Simulation summary

Compound	Symmetry	System	Theory	Average volume per atom [Å³/atom]
Ag2ZnSiS4	I-4	-0.8% uniaxial strain along [110]	PET-OMat-S (machine-learned potential)	21
ordered Cs0.5Rb0.5LiZnO2	C222, no. 21	+2% uniaxial strain along [001]	GGA-PBEsol	15